Computed values

r2SCAN meta-GGA predicts that Sr2MnZn3Ge4 (#115) has a volume dependence of the magnetic moment, ∂ln m/∂ln V of 0.22 and a K of 65.2 GPa.
r2SCAN meta-GGA predicts that Cr5Al2C3 (#166) has a volume dependence of the magnetic moment, ∂ln m/∂ln V of 1.72 and a K of 171 GPa.
r2SCAN meta-GGA gives Ti3CrCo2 (#65) a volume dependence of the magnetic moment, ∂ln m/∂ln V of 3.27 and a K of 133 GPa.
r2SCAN meta-GGA predicts that VBAsO (#129) has a volume dependence of the magnetic moment, ∂ln m/∂ln V of 0.30 and a K of 50.3 GPa.
r2SCAN meta-GGA predicts that V2NiGa (#71) has a volume dependence of the magnetic moment, ∂ln m/∂ln V of 3.29 and a K of 153 GPa.
r2SCAN+rVV10 gives RhVTe4 (#8) a volume dependence of the magnetic moment, ∂ln m/∂ln V of 0.61 and a K of 36.5 GPa.
r2SCAN meta-GGA gives Y4Al2P (#12) a volume dependence of the magnetic moment, ∂ln m/∂ln V of 0.04 and a K of 62.3 GPa.
r2SCAN meta-GGA gives Nb2Co2Pd (P4/mbm) a volume dependence of the magnetic moment, ∂ln m/∂ln V of 6.39 and a K of 197 GPa.
r2SCAN meta-GGA gives Ti4NbMn5 (#123) a volume dependence of the magnetic moment, ∂ln m/∂ln V of 3.05 and a K of 110 GPa.
r2SCAN meta-GGA predicts that La6Ge2N (#14) has a volume dependence of the magnetic moment, ∂ln m/∂ln V of 1.95 and a K of 42.2 GPa.
r2SCAN meta-GGA predicts that YZrAs (#139) has a volume dependence of the magnetic moment, ∂ln m/∂ln V of 5.21 and a K of 92.0 GPa.
r2SCAN meta-GGA gives V2Au3 (P4/nmm) a volume dependence of the magnetic moment, ∂ln m/∂ln V of 1.06 and a K of 135 GPa.
r2SCAN meta-GGA predicts that MgCu2-type ScFe2 has a volume dependence of the magnetic moment, ∂ln m/∂ln V of 0.94 and a K of 112 GPa.
r2SCAN meta-GGA predicts that Sc4FeGa3 (#123) has a volume dependence of the magnetic moment, ∂ln m/∂ln V of 1.68 and a K of 82.5 GPa.
r2SCAN meta-GGA predicts that Mn2FeGa (#225) has a volume dependence of the magnetic moment, ∂ln m/∂ln V of 0.84 and a K of 108 GPa.
r2SCAN meta-GGA gives Ti2Nb2Co (I4/mmm) a volume dependence of the magnetic moment, ∂ln m/∂ln V of 2.25 and a K of 148 GPa.